With HSE, we obtain for TiPdSi [#187] a V/N of 15 A^3/atom.
Calculations on Ti3Ru [#71] with sX-LDA yield a theoretical energy gap of 0.0 eV.
With r²SCAN, we obtain for CsRbLi3Br5 [#8] a lowest Γ-point phonon frequency excluding acoustic modes (imaginary reported as negative) of 33.46 1/cm.
Calculations on Sr2ScNbO6 [#225] with DFT-LDA yield a conduction-band effective mass of 0.57 m_0.
With SevenNet-0 (machine-learned potential), we obtain for GaInSSe [#160] an elastic constant C11 of 42.24 GPa, an elastic constant C12 of 44.55 GPa, an elastic constant C13 of 13.84 GPa, an elastic constant C33 of 33.14 GPa and an elastic constant C44 of 3.58 GPa.
Calculations on V4WRu [Cmmm] (-1% biaxial strain in the (001) plane) with GGA-PBEsol (remark: without LO-TO splitting) yield a top zone-centre optical mode of 343 1/cm.
Calculations on BaScZn [#123] with PET-MAD-S 1.6 (machine-learned potential) yield a Voigt–Reuss–Hill shear modulus of 17.00 GPa, a Young's modulus (Voigt–Reuss–Hill average) of 43.37 GPa, an elastic constant C11 of 47.59 GPa, an elastic constant C12 of 19.84 GPa, an elastic constant C13 of 26.20 GPa and an elastic constant C33 of 52.71 GPa.
Calculations on Ni2Cu3 [#166] with EAM (force field) yield a V/N of 11 A^3/atom.
Calculations on HfSnS2Se2 [#8] with rVV10 (remark: doubtful: it relaxed to a cell whose proportions differ from the given one's by over 8%) yield a V/N of 25 A^3/atom.
With r²SCAN, we obtain for Ag3Pd [#221] (on the lattice of Ag3Cu) (remark: doubtful) an electronic DOS in a window of about ±0.2 eV centered on the Fermi energy of 0.242 states/eV per atom and an average vF of 10.01 10⁵ m/s.
With PET-OMat-S (machine-learned potential), we obtain for MgHgSe2 [#122] a V/N of 29 A^3/atom.
Calculations on SbNbO4 [#36] (+1.6% biaxial strain in the (001) plane) with SG4 yield an E(ε) − E(0) of 4.356 meV/atom and a mean biaxial stress (tension positive) of 3.358 GPa.
Calculations on Mg2PbSiSb4 [#82] with PET-OMat-S (machine-learned potential) yield a Voigt–Reuss–Hill shear modulus of 14.88 GPa, a Young's modulus (Voigt–Reuss–Hill average) of 39.29 GPa, an elastic constant C11 of 48.91 GPa, an elastic constant C12 of 30.92 GPa, an elastic constant C13 of 29.96 GPa and an elastic constant C33 of 48.15 GPa.
Experimentally, unstrained NbSe2 (trigonal prismatic polymorph) has a band gap of 0 eV (a metal, no gap). Calculations on 1T-NbSe2 [P-3m1] (+0.75% uniaxial strain along [1-100]) with DFT-LDA yield a theoretical energy gap of 0.0 eV.
Calculations on YInOSe2 [#39] (on the lattice of LaInOSe2) with r²SCAN yield an avg. NN distance rNN of 2.477 Å and an average of the 4 shortest interatomic distances from the Y site of 2.316 Å.
With PET-OMat-S (machine-learned potential), we obtain for Cu3Au-type PtNi3 (+1% biaxial strain in the (001) plane) a lowest Γ-point phonon frequency excluding acoustic modes (imaginary reported as negative) of 147.0 1/cm.